Calculated properties

Calculations on a pair made of silicon replacing gallium and lithium replacing zinc (SiGa–LiZn) in ZnGaInO₄ (P2/m) (row-ordered Ga/Zn, charge state 0) with r²SCAN (remark: such values missed their lab check, which had only other elements) yield an initial-state Zn 2p binding-energy shift from the perfect crystal (one atom 2.8 Å from the defect's centre) of 0.14 eV, an initial-state Ga 2p binding-energy shift from the perfect crystal (one atom 2.8 Å from the defect's centre) of 0.16 eV, an initial-state Ga 2p binding-energy shift from the perfect crystal (one atom 3.6 Å from the defect's centre) of -0.19 eV, an initial-state Ga 2p binding-energy shift from the perfect crystal (one atom 4.3 Å from the defect's centre, the lower in value of 2 sorts there) of -0.25 eV, an initial-state Ga 2p binding-energy shift from the perfect crystal (one atom 4.3 Å from the defect's centre, the higher in value of 2 sorts there) of 0.31 eV and an initial-state Zn 2p binding-energy shift from the perfect crystal (one atom 4.4 Å from the defect's centre) of 0.19 eV.